Task: estimate the r²SCAN+rVV10 result for hexagonal K3Sb(10-10) on a hexagonal Ba4Ta2O9(0001) substrate, lattice match 2.
Answer: ideal work of separation (W_sep) 1.01 J m-2, smallest cross-interface atomic separation 2.53 Å and interface dipole (ID) 0.333 eV

Task: estimate the HSE06+SOC result for HgxMg1−xSe (x = 0.4375)/Zn0.5Cd0.5Se0.5Te0.5 on ZnTe(001).
Answer: E_c(Zn0.5Cd0.5Se0.5Te0.5) - E_c(Hg0.4375Mg0.5625Se) 0.504 eV, E_v(Hg0.4375Mg0.5625Se) - E_v(Zn0.5Cd0.5Se0.5Te0.5) -0.571 eV, calculated bandgap of Hg0.4375Mg0.5625Se 1.54 eV and calculated bandgap of Zn0.5Cd0.5Se0.5Te0.5 1.47 eV

Q: What does r²SCAN give for tetragonal BeGa2SiAs4 [#82]?
A: The modulus of rigidity is 55 GPa and the E-modulus is 134 GPa.

Q: What does r²SCAN+rVV10 give for TiAl(101) in contact with TiO2-terminated BaTiO3(001) (remark: this method failed a lab check: a work of adhesion's change between two substrates)?
A: The separation work is 2.18 J m-2, the work of adhesion (capped at twice the metal surface energy) is 2.18 J m-2 and the Young's contact angle is 86.2 degrees.

Task: estimate the r²SCAN result for spinel ZnCo2O4.
Answer: average volume per atom 9.4 Å³/atom

Task: estimate the r²SCAN result for tetragonal MgV3O4 [#139].
Answer: maximum local moment m_max 2.11 μB, spontaneous magnetization 0.00 T and FM stabilisation energy against the most favourable competing order -357 meV per magnetic atom

Q: What does r²SCAN+rVV10 give for tetragonal SnF4(001) on a cubic MgSe2(100) substrate?
A: The ideal work of separation (W_sep) is 0.520 J m-2, the smallest cross-interface atomic separation is 1.95 Å and the interface dipole (ID) is 2.01 eV.

Task: estimate the r²SCAN+rVV10 result for MAX-phase Ti2GaN(0001) on a cubic CaS(100) substrate.
Answer: smallest cross-interface atomic separation 2.50 Å and interface dipole (ID) 2.79 eV

Task: estimate the r²SCAN+rVV10 result for cubic PtAl(110) on a zinc-blende AlSb(110) substrate.
Answer: smallest cross-interface atomic separation 2.44 Å and interface dipole (ID) 0.467 eV

Task: estimate the r²SCAN+rVV10 with HSE06 band edges result for orthorhombic Bi2SiO5(100) with a tetragonal WO3(001) overlayer.
Answer: E_v(WO3) - E_v(Bi2SiO5) -0.110 eV and E_c(WO3) - E_c(Bi2SiO5) -2.18 eV

Task: estimate the r²SCAN result for tetragonal Y3MgOs2Ir2 [#123].
Answer: ρ 11.53 g/cm^3, energy relative to competing phases 309 meV atom⁻¹, cohesive energy per atom 5.88 eV atom⁻¹ and Fermi-level density of states 0.32 per eV per atom

Task: estimate the r²SCAN+rVV10 result for rhombohedral MoS2(0001) on a 2H-AgAlO2(10-10) substrate.
Answer: ideal work of separation (W_sep) 0.422 J m-2, smallest cross-interface atomic separation 2.97 Å and interface dipole (ID) 0.0430 eV

Q: What does derived from HSE06 and from an estimate of the branch point (r²SCAN+rVV10) give for Cd28O5S23 [P-4m2]?
A: The shifted CNL position E_CNL − E_C is 0.51 eV.

Q: What does r²SCAN+rVV10 give for B2 HoRh(111) on a hexagonal BN(0001) substrate?
A: The smallest cross-interface atomic separation is 2.28 Å and the interface dipole (ID) is 0.867 eV.

Q: What does r²SCAN+rVV10 with HSE06 band edges give for cubic AlAs(111)B with a fluorite CaF2(111) overlayer, lattice match 3?
A: The E_v(CaF2) - E_v(AlAs) is -6.22 eV and the E_c(CaF2) - E_c(AlAs) is 1.29 eV.

Task: estimate the r²SCAN+rVV10 with HSE06 band edges result for Im-3m Ta(110) on Pbcn CaB2O4(101) (remark: this method failed a lab check: a barrier's change between two metals on one substrate).
Answer: Schottky barrier height for electrons 2.25 eV and Schottky barrier height for holes 4.97 eV

Task: estimate the r²SCAN+rVV10 result for Cmcm ScSi(010) on P4/mmm MnPt(110).
Answer: ideal work of separation (W_sep) 3.01 J m-2, smallest cross-interface atomic separation 2.70 Å and contact potential difference V_CPD -1.92 eV

Task: estimate the r²SCAN result for hexagonal Hf5AlSn3 [#193].
Answer: ρ 11.34 g/cm^3, cohesive energy per atom 5.48 eV atom⁻¹ and Fermi-level density of states 0.545 per eV per atom

Q: What does r²SCAN+rVV10 with HSE06 band edges give for monoclinic BiO2(100) with a cubic NaCl(110) overlayer?
A: The E_v(NaCl) - E_v(BiO2) is 0.620 eV and the E_c(NaCl) - E_c(BiO2) is 5.00 eV.

Task: estimate the r²SCAN+rVV10 result for orthorhombic TiGe2(010) on a cubic BP(110) substrate (remark: this method failed a lab check: work of separation).
Answer: ideal work of separation (W_sep) 2.13 J m-2

Q: What does r²SCAN+rVV10 give for hexagonal MgTe(10-10) on an orthorhombic CsS(010) substrate?
A: The ideal work of separation (W_sep) is 0.443 J m-2, the smallest cross-interface atomic separation is 2.51 Å and the interface dipole (ID) is 2.06 eV.

Q: What does r²SCAN+rVV10 give for orthorhombic BaAg2(011) on a L10 NbIr(101) substrate?
A: The ideal work of separation (W_sep) is 1.82 J m-2, the smallest cross-interface atomic separation is 2.76 Å and the contact potential difference V_CPD is -1.96 eV.

Task: estimate the a dielectric-dependent hybrid+SOC result for NaSbO3/PbGeO3 on NaSbO3(001).
Answer: E_v(NaSbO3) - E_v(PbGeO3) -1.77 eV, calculated bandgap of NaSbO3 3.82 eV and calculated bandgap of PbGeO3 0.827 eV

Task: estimate the r²SCAN result for HfTaC2 [R-3m].
Answer: bulk modulus B 294 GPa

Q: What does r²SCAN+rVV10 give for orthorhombic SrHfO3(010) on a cubic SrTiO3(100) substrate?
A: The ideal work of separation (W_sep) is 3.04 J m-2, the smallest cross-interface atomic separation is 1.95 Å and the interface dipole (ID) is -2.71 eV.

Q: What does r²SCAN+rVV10 with HSE06 band edges give for cubic GaAs(110) with a hexagonal InN(11-20) overlayer?
A: The E_v(InN) - E_v(GaAs) is -0.898 eV and the E_c(InN) - E_c(GaAs) is -1.52 eV.
As measured, the interface of InN with GaAs has a valence band offset of 0.94 eV (in size, (111) face, InN on GaAs(111), type II, photoemission) and a conduction band offset of 1.66 eV (in size, (111) face, InN on GaAs(111), type II, photoemission).

Q: What does r²SCAN give for tetragonal NbP [#109]?
A: The W_adh with Cu(111) (DFT, r²SCAN) is 2.73 J m-2 and the adhesion-to-cohesion ratio for contact with copper (111) at the r²SCAN level is 0.87.

Task: estimate the r²SCAN+rVV10 result for cubic KCl(100) on a cubic ScN(100) substrate.
Answer: ideal work of separation (W_sep) 0.334 J m-2, smallest cross-interface atomic separation 2.96 Å and interface dipole (ID) -1.04 eV

Task: estimate the r²SCAN+rVV10 with HSE06 band edges result for rhombohedral Bi2Se3(0001) with a cubic BaF2(111) overlayer.
Answer: E_v(BaF2) - E_v(Bi2Se3) -3.64 eV and E_c(BaF2) - E_c(Bi2Se3) 4.97 eV

Q: What does BEEF-vdW give for cubic MgZr3N [#221]?
A: The ρ is 5.57 g/cm^3, the energy relative to competing phases is 31 meV atom⁻¹ and the Fermi-level density of states is 0.49 per eV per atom.

Task: estimate the r²SCAN+rVV10 result for tetragonal ZrH2(101) on a β-BeO2H2(011) substrate (remark: this method failed a lab check: work of separation).
Answer: ideal work of separation (W_sep) 0.609 J m-2

Task: estimate the r²SCAN+rVV10 with HSE06 band edges result for Fm-3m Ac(110) on R-3m B(11-20), fit 2 (remark: this method failed a lab check: a barrier's change between two metals on one substrate).
Answer: Schottky barrier height for electrons 1.72 eV and Schottky barrier height for holes 0.338 eV